Relaxed structures from a DFT study of Al in place of Hf at the 180° domain wall on (010) in polar orthorhombic (Pca21) Hf0.5Zr0.5O2

They can include metastable forms and reference structures, such as a clean host or a free molecule. Learned potentials proposed many of the starting structures, and made any amorphous part.

The defect with the wall at one place (AlHf43O176Zr44, charge -1), relaxed in r2SCAN+rVV10:
264
Lattice="5.1317 5.1459 0 -5.1317 5.1459 0 -0.1282 0.0544 54.5146" pbc="T T T"
O 1.286 3.712 0.006
O -1.261 4.014 0.013
O 3.871 4.014 0.013
O 1.286 8.858 0.006
Hf 0.016 2.496 1.141
Hf 0.016 7.642 1.141
Zr -2.519 5.243 1.156
Zr 2.613 5.244 1.156
O -0.774 0.775 2.188
O 1.786 1.907 2.153
O -0.774 5.921 2.187
O 1.786 7.053 2.153
O -0.857 3.369 2.744
O -0.857 8.515 2.744
O -3.425 4.46 2.785
O 1.706 4.46 2.785
Zr -2.618 2.741 3.783
Zr 2.514 2.741 3.783
Hf -0.052 5.018 3.8
Hf -0.052 10.164 3.8
O -1.315 1.395 4.765
O -3.898 6.369 4.762
O 1.234 6.369 4.761
O -1.315 6.541 4.765
O 1.245 3.803 5.159
O -1.303 3.96 5.157
O 3.829 3.96 5.157
O 1.245 8.949 5.159
Hf -0.042 2.436 6.096
Zr -2.606 5.323 6.102
Zr 2.525 5.323 6.102
Hf -0.042 7.581 6.096
O 1.809 1.938 7.069
O -0.746 5.867 7.094
O 4.386 5.867 7.094
O 1.809 7.084 7.069
O -0.742 3.289 7.785
O -3.319 4.516 7.81
O 1.812 4.516 7.81
O -0.742 8.435 7.785
Zr -2.609 2.752 8.754
Zr 2.522 2.752 8.754
Hf -0.044 5.006 8.762
Hf -0.044 10.152 8.762
O -1.317 1.383 9.719
O -3.9 6.38 9.716
O 1.232 6.38 9.716
O -1.317 6.529 9.719
O 1.235 3.797 10.119
O -1.314 3.966 10.116
O 3.818 3.966 10.116
O 1.235 8.943 10.119
Hf -0.06 2.443 11.058
Zr -2.624 5.316 11.069
Zr 2.507 5.316 11.069
Hf -0.06 7.589 11.058
O 1.716 1.89 12.076
O -0.846 5.93 12.115
O 4.286 5.93 12.115
O 1.716 7.036 12.076
O -0.769 3.339 12.701
O -3.345 4.477 12.729
O 1.787 4.477 12.729
O -0.769 8.485 12.701
Zr -2.55 2.697 13.7
Zr 2.582 2.697 13.7
Hf 0.003 5.054 13.714
Hf 0.003 10.2 13.714
O -1.233 1.469 14.81
O -3.814 6.287 14.796
O 1.318 6.287 14.796
O -1.233 6.615 14.81
O 1.221 3.654 14.966
O -1.331 4.095 14.974
O 3.801 4.095 14.974
O 1.221 8.8 14.966
Hf -0.103 2.584 16.135
Zr -2.673 5.179 16.131
Zr 2.459 5.179 16.131
Hf -0.103 7.731 16.135
O 1.179 1.541 17.369
O -1.386 3.607 17.375
O -3.971 4.152 17.37
O 1.161 4.152 17.37
O -1.374 6.219 17.38
O 3.757 6.219 17.38
O 1.179 6.687 17.369
O -1.386 8.753 17.375
Zr 2.468 2.576 18.632
Hf -0.103 5.179 18.63
Hf 5.029 5.179 18.63
Zr 2.468 7.722 18.632
O 1.125 3.666 19.775
O -1.427 4.103 19.783
O 3.705 4.103 19.784
O 1.125 8.811 19.775
O 1.044 1.146 19.937
O 1.044 6.292 19.937
O -1.506 6.614 19.951
O 3.625 6.615 19.951
Hf -0.201 2.704 21.047
Hf -0.201 7.85 21.047
Zr -2.78 5.061 21.062
Zr 2.352 5.061 21.063
O -1.986 3.28 22.019
O 3.146 3.28 22.019
O 0.57 4.419 22.047
O 0.57 9.565 22.047
O 0.663 1.824 22.632
O 0.663 6.97 22.632
O -1.898 5.872 22.671
O 3.233 5.872 22.671
Hf -0.127 0.17 23.702
Hf -0.127 5.316 23.703
Zr -2.694 7.586 23.692
Zr 2.437 7.587 23.692
O 1.125 3.792 24.63
O -1.425 3.96 24.627
O 3.707 3.96 24.627
O 1.124 8.938 24.63
O 1.134 1.233 25.031
O 1.134 6.379 25.031
O -1.415 6.521 25.035
O 3.717 6.521 25.034
Hf -0.144 2.754 25.996
Zr -2.71 5.004 26.006
Zr 2.422 5.003 26.005
Hf -0.143 7.9 25.996
O -2.012 3.233 26.928
O 3.12 3.234 26.929
O 0.543 4.479 26.953
O 0.543 9.625 26.954
O 0.563 1.895 27.659
O -1.99 5.817 27.685
O 3.141 5.816 27.684
O 0.564 7.041 27.659
Hf -0.128 0.183 28.666
Hf -0.127 5.329 28.665
Zr -2.694 7.575 28.66
Zr 2.438 7.573 28.66
O 1.134 3.811 29.566
O -1.416 3.941 29.562
O 3.716 3.943 29.565
O 1.134 8.956 29.568
O -3.984 6.388 29.995
O 1.147 6.39 29.996
O -1.402 6.509 29.998
O 3.729 6.51 29.999
Hf -0.132 2.761 30.949
Zr -2.697 4.996 30.954
Zr 2.43 5 30.962
Hf -0.133 7.902 30.95
O -2.01 3.227 31.871
O 0.536 4.49 31.891
O -2.014 8.373 31.865
O 0.552 9.625 31.9
O 0.57 1.896 32.606
O -1.993 5.809 32.636
O 3.14 5.819 32.639
O 0.556 7.051 32.618
Hf -0.115 0.19 33.612
Hf -0.129 5.326 33.628
Zr -2.675 7.563 33.611
Zr 2.444 7.586 33.621
O 1.14 3.8 34.49
O -1.413 3.942 34.517
O 3.733 3.934 34.477
O 1.137 8.967 34.548
O -1.384 1.361 34.937
O -3.972 6.39 34.947
O 1.157 6.392 34.94
O -1.391 6.501 34.955
Zr 2.442 4.983 35.847
Hf -0.104 2.732 35.923
Zr -2.712 5.009 35.941
Hf -0.126 7.928 35.923
O -2.057 8.336 36.748
O -2.002 3.222 36.776
O 0.564 4.465 36.805
O 0.473 9.654 36.906
O 3.122 5.781 37.542
O 0.513 1.82 37.622
O -1.898 5.79 37.585
O 0.635 7.068 37.555
Al 4.775 5.396 38.28
Hf 0.035 5.357 38.529
Zr -2.585 7.531 38.54
Zr 2.579 7.596 38.538
O -1.178 9.117 39.295
O -1.215 3.925 39.397
O 1.326 3.871 39.381
O -3.764 3.814 39.457
O -1.167 1.306 39.758
O 1.335 6.41 39.875
O -1.205 6.513 39.853
O -3.738 6.512 39.987
Hf 0.052 2.754 40.722
Zr -2.559 5.013 40.713
Zr 2.659 5.005 40.706
Hf 0.056 7.968 40.7
O -1.843 3.223 41.689
O 0.734 4.484 41.72
O -1.836 8.399 41.664
O -4.426 4.506 41.753
O 0.672 7.086 42.444
O 0.644 1.958 42.504
O -1.89 5.809 42.483
O 3.265 5.814 42.465
Hf 0.003 0.211 43.406
Hf 0.003 5.349 43.361
Zr -2.566 7.588 43.361
Zr 2.565 7.589 43.366
O 1.286 3.836 44.349
O -1.265 3.953 44.339
O -1.273 9.096 44.335
O -3.847 3.833 44.353
O -1.293 1.386 44.783
O -3.86 6.404 44.789
O 1.259 6.395 44.766
O -1.288 6.536 44.773
Hf 0.002 2.776 45.66
Zr -2.558 5.018 45.668
Zr 2.562 5.018 45.669
Hf 0 7.915 45.661
O -1.843 3.275 46.672
O -4.424 4.471 46.697
O 0.708 4.47 46.7
O -1.844 8.42 46.671
O 0.65 1.917 47.38
O -1.898 5.835 47.404
O 3.228 5.832 47.407
O 0.657 7.058 47.375
Hf -0.055 0.19 48.326
Hf -0.054 5.337 48.33
Zr -2.624 7.602 48.317
Zr 2.51 7.601 48.318
O 1.216 3.805 49.345
O -1.333 3.984 49.341
O 3.799 3.983 49.341
O 1.216 8.95 49.343
O -1.341 1.44 49.7
O -3.919 6.347 49.686
O 1.212 6.348 49.687
O -1.341 6.586 49.698
Hf -0.031 2.746 50.642
Hf -0.031 7.892 50.642
Zr -2.599 5.045 50.659
Zr 2.533 5.045 50.659
O -1.602 3.451 51.82
O -1.602 8.597 51.82
O -4.17 4.26 51.86
O 0.961 4.26 51.86
O 0.705 1.744 52.205
O -1.86 5.963 52.25
O 0.705 6.891 52.205
O 3.272 5.963 52.251
Zr 2.332 2.58 53.232
Zr 2.332 7.726 53.232
Hf -0.192 5.226 53.261
Hf 4.94 5.226 53.261
O -1.45 1.581 54.458
O -4.032 6.254 54.481
O 1.1 6.254 54.481
O -1.45 6.727 54.458

The defect with the wall at one place (AlHf43O176Zr44, charge -1), relaxed in r2SCAN+rVV10:
264
Lattice="5.1317 5.1459 0 -5.1317 5.1459 0 -0.1282 0.0544 54.5146" pbc="T T T"
O -1.25 1.512 -0.004
O -1.272 3.987 0.003
O 3.859 3.987 0.003
O -3.833 6.199 0.03
O 1.299 6.199 0.029
O -1.25 6.658 -0.004
Hf 0.063 2.515 1.208
Zr -2.461 5.222 1.234
Zr 2.67 5.222 1.234
Hf 0.063 7.662 1.208
O -0.754 0.81 2.243
O 1.81 1.896 2.201
O -0.754 5.955 2.243
O 1.811 7.042 2.201
O -0.91 3.431 2.725
O -0.91 8.577 2.725
O -3.477 4.422 2.774
O 1.655 4.422 2.774
Zr -2.601 2.744 3.843
Zr 2.53 2.744 3.843
Hf -0.037 5.027 3.861
Hf -0.037 10.173 3.861
O -1.28 1.414 4.798
O -3.862 6.364 4.792
O 1.269 6.364 4.792
O -1.281 6.56 4.798
O 1.261 3.81 5.182
O -1.287 3.965 5.179
O 3.844 3.965 5.179
O 1.261 8.956 5.181
Hf -0.011 2.441 6.159
Zr -2.575 5.332 6.167
Zr 2.556 5.332 6.168
Hf -0.01 7.587 6.159
O -0.703 0.716 7.117
O 1.851 1.955 7.092
O -0.703 5.862 7.116
O 1.851 7.101 7.091
O -0.73 3.302 7.814
O -3.307 4.517 7.839
O 1.824 4.517 7.839
O -0.73 8.448 7.814
Zr -2.596 2.764 8.82
Zr 2.536 2.763 8.821
Hf -0.031 5.01 8.826
Hf -0.03 10.156 8.827
O -1.29 1.384 9.728
O -3.873 6.394 9.725
O 1.259 6.396 9.722
O -1.29 6.529 9.726
O 1.245 3.83 10.157
O -1.304 3.95 10.154
O 3.827 3.952 10.154
O 1.245 8.974 10.158
Hf -0.024 2.437 11.111
Zr -2.587 5.339 11.123
Zr 2.54 5.343 11.115
Hf -0.025 7.579 11.11
O 1.857 1.966 12.025
O 1.853 7.112 12.031
O -0.71 0.714 12.06
O -0.693 5.849 12.051
O -0.714 3.289 12.777
O -3.298 4.52 12.797
O 1.835 4.53 12.795
O -0.728 8.445 12.765
Zr -2.6 2.754 13.782
Zr 2.519 2.777 13.772
Hf -0.027 5.014 13.789
Hf -0.041 10.15 13.773
O -3.888 6.405 14.637
O -1.295 6.54 14.649
O -1.292 1.374 14.708
O 1.258 6.397 14.676
O 1.235 3.839 15.114
O -1.313 3.948 15.099
O 3.816 3.95 15.106
O 1.228 8.979 15.096
Zr -2.598 5.358 16.009
Hf -0.029 2.413 16.084
Zr 2.558 5.332 16.102
Hf -0.05 7.608 16.084
O 1.901 2.005 16.907
O 1.846 7.119 16.936
O -0.721 5.876 16.965
O -0.631 0.687 17.067
O -0.792 3.274 17.713
O -3.279 4.56 17.701
O 1.742 4.55 17.743
O -0.668 8.521 17.779
Al -4.93 4.944 18.442
Zr -2.733 2.746 18.698
Zr 2.431 2.81 18.701
Hf -0.189 4.985 18.689
O 1.024 1.222 19.456
O -1.479 6.473 19.541
O 1.061 6.415 19.558
O 3.61 6.532 19.619
O 1.015 9.033 19.917
O 1.053 3.828 20.011
O -1.488 3.935 20.033
O 3.587 3.834 20.141
Hf -0.209 2.375 20.862
Zr -2.812 5.337 20.868
Zr 2.406 5.329 20.874
Hf -0.206 7.589 20.883
O 1.677 1.94 21.828
O 4.265 5.842 21.919
O -0.896 5.864 21.885
O 1.682 7.115 21.855
O -0.827 3.261 22.6
O -3.42 4.525 22.62
O 1.735 4.529 22.638
O -0.8 8.389 22.659
Zr -2.71 2.75 23.526
Zr 2.421 2.751 23.521
Hf -0.149 4.998 23.52
Hf -0.149 10.135 23.565
O 1.126 1.238 24.51
O 1.119 6.382 24.513
O -1.431 6.516 24.524
O 3.703 6.519 24.528
O 1.145 3.79 24.925
O -1.403 3.965 24.917
O 3.717 3.955 24.941
O 1.148 8.941 24.934
Hf -0.154 2.438 25.83
Zr -2.716 5.316 25.84
Zr 2.404 5.317 25.839
Hf -0.157 7.577 25.829
O 1.603 1.868 26.893
O -0.957 5.943 26.935
O 4.175 5.942 26.932
O 1.602 7.014 26.895
O -0.824 3.343 27.498
O -3.393 4.468 27.533
O 1.734 4.465 27.53
O -0.817 8.483 27.505
Zr -2.595 2.69 28.464
Zr 2.539 2.689 28.463
Hf -0.043 5.053 28.484
Hf -0.042 10.198 28.48
O -1.296 1.462 29.618
O -3.877 6.285 29.608
O 1.254 6.285 29.608
O -1.296 6.607 29.62
O 1.207 3.653 29.768
O -1.345 4.084 29.776
O 3.786 4.085 29.776
O 1.207 8.799 29.77
Hf -0.112 2.562 30.895
Zr -2.683 5.186 30.895
Zr 2.449 5.186 30.895
Hf -0.112 7.709 30.895
O 1.154 1.542 32.174
O -1.326 3.599 32.192
O 1.222 4.15 32.189
O -3.909 4.15 32.19
O -1.4 6.207 32.185
O 3.732 6.207 32.185
O 1.154 6.688 32.174
O -1.326 8.746 32.192
Hf -0.089 5.168 33.393
Hf 5.043 5.168 33.394
Zr -2.653 7.727 33.398
Zr 2.478 7.728 33.398
O 1.149 3.662 34.581
O -1.404 4.107 34.587
O 3.727 4.107 34.587
O 1.149 8.808 34.582
O -4.109 6.284 34.746
O 1.023 6.284 34.746
O -1.529 6.625 34.764
O 3.603 6.625 34.763
Hf -0.194 2.705 35.82
Zr -2.772 5.065 35.833
Zr 2.36 5.065 35.833
Hf -0.194 7.85 35.82
O -1.974 3.286 36.824
O -1.974 8.432 36.824
O 0.581 4.42 36.851
O 0.581 9.566 36.851
O 0.644 1.84 37.444
O 0.644 6.986 37.444
O -1.917 5.862 37.483
O 3.214 5.862 37.483
Hf -0.129 0.174 38.477
Hf -0.129 5.319 38.477
Zr -2.696 7.59 38.465
Zr 2.436 7.59 38.465
O 1.137 3.8 39.436
O -1.413 3.959 39.433
O 3.719 3.959 39.434
O 1.137 8.946 39.436
O -1.421 1.381 39.841
O -4.005 6.379 39.837
O 1.127 6.379 39.837
O -1.421 6.527 39.841
Hf -0.136 2.756 40.772
Zr -2.703 5.01 40.778
Zr 2.429 5.01 40.778
Hf -0.136 7.902 40.772
O -1.998 3.244 41.736
O -1.998 8.39 41.736
O 0.556 4.476 41.761
O 0.556 9.622 41.761
O 0.56 1.906 42.466
O -1.994 5.814 42.491
O 3.138 5.814 42.491
O 0.56 7.052 42.466
Hf -0.125 0.188 43.441
Hf -0.125 5.334 43.441
Zr -2.691 7.578 43.432
Zr 2.441 7.578 43.432
O 1.149 3.817 44.374
O -1.401 3.945 44.372
O 3.731 3.945 44.372
O 1.149 8.963 44.374
O -1.403 1.374 44.803
O -3.985 6.388 44.8
O 1.146 6.388 44.8
O -1.403 6.52 44.803
Hf -0.119 2.76 45.724
Zr -2.686 5.007 45.733
Zr 2.446 5.007 45.733
Hf -0.119 7.906 45.724
O -1.979 3.247 46.686
O 0.575 4.475 46.71
O -1.979 8.392 46.686
O 0.575 9.621 46.71
O 0.57 1.906 47.412
O -1.985 5.817 47.438
O 3.147 5.817 47.438
O 0.57 7.052 47.412
Hf -0.12 0.184 48.393
Hf -0.12 5.33 48.393
Zr -2.686 7.584 48.386
Zr 2.445 7.584 48.386
O 1.151 3.807 49.342
O -1.398 3.958 49.34
O 3.734 3.958 49.34
O 1.151 8.953 49.342
O -1.393 1.398 49.738
O -3.975 6.365 49.734
O 1.157 6.365 49.734
O -1.393 6.543 49.738
Hf -0.096 2.745 50.687
Zr -2.663 5.025 50.705
Zr 2.469 5.025 50.705
Hf -0.096 7.891 50.687
O -1.837 3.313 51.721
O -1.837 8.459 51.721
O -4.406 4.381 51.765
O 0.726 4.381 51.765
O 0.629 1.842 52.306
O -1.934 5.853 52.343
O 3.197 5.853 52.343
O 0.629 6.988 52.306
Hf -0.162 0.12 53.348
Hf -0.162 5.266 53.348
Zr -2.764 7.681 53.329
Zr 2.368 7.681 53.329
O 1.146 3.779 54.505
O 1.146 8.925 54.505

The defect with the wall at one place (AlHf43O176Zr44, charge -1), relaxed in r2SCAN+rVV10:
264
Lattice="5.1317 5.1459 0 -5.1317 5.1459 0 -0.1282 0.0544 54.5146" pbc="T T T"
O -3.821 6.197 0.014
O 1.31 6.196 0.014
Hf 0.069 2.52 1.194
Zr -2.454 5.216 1.222
Zr 2.678 5.216 1.222
Hf 0.069 7.666 1.194
O -0.762 0.822 2.232
O 1.803 1.881 2.189
O -0.762 5.968 2.232
O 1.803 7.027 2.189
O -0.939 3.445 2.688
O -3.504 4.405 2.739
O 1.628 4.405 2.739
O -0.939 8.591 2.688
Zr -2.609 2.74 3.823
Zr 2.523 2.74 3.823
Hf -0.044 5.026 3.841
Hf -0.044 10.172 3.841
O -1.288 1.415 4.78
O -3.869 6.357 4.773
O 1.262 6.357 4.773
O -1.288 6.561 4.779
O 1.253 3.804 5.156
O -1.295 3.965 5.153
O 3.836 3.965 5.153
O 1.253 8.95 5.156
Hf -0.021 2.44 6.139
Zr -2.585 5.326 6.148
Zr 2.546 5.326 6.148
Hf -0.021 7.585 6.139
O -0.725 0.719 7.101
O 1.83 1.946 7.075
O -0.724 5.865 7.1
O 1.829 7.092 7.075
O -0.752 3.304 7.784
O -3.328 4.508 7.809
O 1.804 4.509 7.809
O -0.752 8.45 7.784
Zr -2.606 2.753 8.797
Zr 2.525 2.753 8.797
Hf -0.042 5.011 8.803
Hf -0.042 10.156 8.802
O -1.299 1.389 9.721
O -3.884 6.379 9.715
O 1.249 6.38 9.717
O -1.3 6.535 9.719
O 1.229 3.806 10.121
O -1.32 3.964 10.12
O 3.812 3.964 10.12
O 1.229 8.951 10.121
Hf -0.05 2.447 11.097
Zr -2.616 5.319 11.11
Zr 2.517 5.321 11.109
Hf -0.05 7.592 11.098
O 1.754 1.913 12.057
O -0.812 5.911 12.1
O 4.319 5.914 12.104
O 1.75 7.055 12.067
O -0.78 3.339 12.711
O -3.362 4.471 12.732
O 1.77 4.476 12.73
O -0.777 8.486 12.71
Zr -2.569 2.71 13.747
Zr 2.562 2.709 13.742
Hf -0.01 5.057 13.749
Hf -0.012 10.203 13.754
O -3.78 6.284 14.743
O -1.212 1.487 14.805
O 1.34 6.29 14.766
O -1.212 6.629 14.789
O 1.19 3.674 14.985
O -1.363 4.105 14.982
O 3.763 4.104 14.977
O 1.192 8.822 15
Hf -0.131 2.611 16.177
Zr -2.691 5.203 16.174
Zr 2.436 5.2 16.179
Hf -0.127 7.726 16.169
O 1.244 1.583 17.278
O -1.32 6.223 17.338
O 1.241 6.734 17.318
O -1.406 3.631 17.402
O -3.963 4.158 17.442
O 1.144 4.176 17.406
O 3.797 6.24 17.369
O -1.4 8.778 17.379
Hf 4.985 5.16 18.635
Zr 2.438 2.609 18.664
Hf -0.151 5.17 18.69
Zr 2.434 7.765 18.685
O 1.1 3.64 19.841
O -1.467 4.149 19.838
O 3.686 4.153 19.802
O -3.996 6.222 19.781
O -1.45 1.534 19.939
O 1.139 6.229 19.861
O -1.408 6.704 19.863
O 1.124 8.788 19.923
Hf -0.156 2.625 21.12
Zr -2.839 5.13 21.174
Zr 2.446 5.162 21.154
Hf -0.166 7.761 21.153
O 3.382 3.488 22.095
O 1.232 1.604 22.21
O -1.692 3.52 22.186
O 0.899 4.181 22.24
O -1.396 6.145 22.389
O 1.17 6.715 22.371
O 0.792 9.383 22.357
O 3.805 6.094 22.529
Hf -0.074 5.241 23.614
Al 5.012 5.21 23.595
Zr -2.671 7.63 23.554
Zr 2.525 7.615 23.644
O 3.911 4.102 24.579
O 1.256 3.673 24.709
O -1.317 4.042 24.677
O -4.146 6.213 24.728
O 1.317 8.759 24.79
O 1.074 6.274 24.927
O -1.502 6.587 24.942
O 3.602 6.614 25.075
Hf -0.123 2.715 25.938
Zr -2.755 5.046 25.923
Zr 2.495 5.02 25.934
Hf -0.117 7.874 25.92
O -1.904 8.433 26.906
O -1.877 3.323 26.98
O 0.662 4.426 26.967
O 0.612 9.584 26.971
O 0.716 1.825 27.535
O -1.896 5.854 27.612
O 0.661 7.021 27.591
O 3.223 5.84 27.655
Hf -0.086 0.181 28.602
Hf -0.087 5.321 28.565
Zr -2.638 7.583 28.565
Zr 2.48 7.591 28.573
O 1.189 3.8 29.546
O 3.772 3.951 29.543
O -1.359 3.964 29.564
O 1.187 8.957 29.554
O -3.958 6.393 29.948
O -1.373 1.386 29.972
O 1.166 6.379 29.962
O -1.382 6.531 29.962
Hf -0.089 2.768 30.877
Zr -2.657 5.014 30.881
Zr 2.472 5.01 30.875
Hf -0.09 7.901 30.874
O -1.958 8.393 31.848
O -1.958 3.252 31.856
O 0.602 4.48 31.878
O 0.592 9.628 31.87
O 0.59 1.913 32.584
O -1.964 5.814 32.611
O 3.161 5.812 32.608
O 0.585 7.062 32.588
Hf -0.096 0.192 33.54
Hf -0.094 5.339 33.545
Zr -2.66 7.58 33.532
Zr 2.471 7.578 33.533
O 1.182 3.822 34.486
O -1.368 3.945 34.483
O 3.763 3.944 34.482
O 1.181 8.969 34.484
O -1.378 1.373 34.918
O -3.96 6.393 34.915
O 1.171 6.393 34.918
O -1.378 6.52 34.92
Hf -0.094 2.764 35.821
Zr -2.661 5.007 35.827
Zr 2.472 5.006 35.828
Hf -0.094 7.912 35.821
O -1.971 3.242 36.786
O 0.584 4.484 36.812
O -1.97 8.388 36.786
O 0.583 9.631 36.811
O 0.575 1.917 37.531
O 0.575 7.064 37.531
O -1.979 5.809 37.556
O 3.153 5.81 37.556
Hf -0.099 0.193 38.491
Hf -0.1 5.339 38.491
Zr -2.665 7.578 38.482
Zr 2.466 7.578 38.482
O 1.176 3.823 39.424
O -1.374 3.943 39.421
O 3.758 3.943 39.421
O 1.176 8.969 39.424
O -1.379 1.372 39.86
O -3.961 6.394 39.857
O 1.17 6.394 39.857
O -1.379 6.518 39.86
Hf -0.097 2.765 40.768
Zr -2.663 5.006 40.775
Zr 2.468 5.006 40.775
Hf -0.097 7.911 40.768
O -1.974 3.241 41.726
O -1.974 8.387 41.726
O 0.58 4.486 41.751
O 0.58 9.632 41.751
O 0.576 1.916 42.47
O -1.978 5.811 42.495
O 3.154 5.811 42.495
O 0.576 7.062 42.47
Hf -0.099 0.193 43.438
Hf -0.099 5.339 43.438
Zr -2.665 7.579 43.43
Zr 2.467 7.579 43.43
O 1.174 3.822 44.365
O -1.375 3.945 44.362
O 3.756 3.945 44.362
O 1.174 8.968 44.365
O -1.376 1.374 44.798
O -3.958 6.393 44.795
O 1.173 6.393 44.795
O -1.376 6.52 44.798
Hf -0.095 2.764 45.717
Zr -2.661 5.008 45.725
Zr 2.47 5.008 45.725
Hf -0.095 7.91 45.717
O -1.96 3.246 46.674
O 0.594 4.48 46.699
O -1.96 8.392 46.674
O 0.594 9.626 46.699
O 0.587 1.909 47.404
O -1.967 5.818 47.429
O 3.165 5.818 47.429
O 0.587 7.055 47.404
Hf -0.101 0.187 48.383
Hf -0.101 5.333 48.383
Zr -2.668 7.586 48.377
Zr 2.464 7.586 48.377
O 1.168 3.81 49.328
O -1.38 3.959 49.326
O 3.752 3.959 49.326
O 1.168 8.956 49.328
O -1.375 1.397 49.727
O -3.957 6.369 49.723
O 1.175 6.369 49.723
O -1.375 6.543 49.727
Hf -0.081 2.748 50.675
Zr -2.648 5.026 50.692
Zr 2.484 5.026 50.692
Hf -0.081 7.894 50.675
O -1.828 3.312 51.704
O -4.396 4.387 51.747
O 0.735 4.387 51.747
O -1.828 8.458 51.704
O 0.638 1.845 52.294
O -1.924 5.855 52.33
O 3.207 5.855 52.33
O 0.637 6.991 52.294
Hf -0.151 0.121 53.333
Hf -0.151 5.267 53.333
Zr -2.752 7.68 53.315
Zr 2.38 7.68 53.315
O -1.367 1.567 54.497
O 1.15 3.776 54.485
O -1.396 4.043 54.495
O 3.735 4.043 54.495
O -1.367 6.712 54.497
O 1.15 8.921 54.485
